Computed values

crystal	symmetry	method	remark	formation energy per atom [eV atom⁻¹]
InGaSSe	R3m	vdW-DF3-opt1	-	-0.55
Hf2NbIrO8	Cmm2	PBEsol	-	-2.67
Ni2CuAgC8N8	Amm2	PET-OMat-S+D3(BJ) (machine-learned potential)	-	0.45
PtZr2S3Se3	P3m1	SCAN+rVV10	-	-1.30
PbB2HfSe6	R-3	MACE-MPA-0+D3(BJ) (machine-learned potential)	-	-0.44
Sn2ZrSe6	R-3	SevenNet-l3i5 (machine-learned potential)	doubtful: it includes the strain energy of another functional's geometry	-0.66
Sr2Pd	Fm-3m	LDA	-	-0.42
Zr3Ag	Pm-3n	PET-OMAD-S (machine-learned potential)	-	-0.04
Ti2Cr2CN	Imma	r2SCAN	-	-0.90
AlInGa4P2Sb4	Cm	r²SCAN+SOC	doubtful: it includes the strain energy of another functional's geometry	-0.23
Li3H3As2	Pm	r2SCAN	-	-0.34
Zr6CuP2	P-62m	PET-OMat-S (machine-learned potential)	-	-0.73
NaSrZnBi	F-43m	RPA@r²SCAN	-	-0.52
LaLiO2	P63/mmc	LDA	doubtful: it includes the strain energy of another functional's geometry	-3.01
MgPbSSe	C2/m	LDA	doubtful: it includes the strain energy of another functional's geometry	-0.94
In5Al3P5As3	P3m1	LDA	doubtful: it includes the strain energy of another functional's geometry	-0.30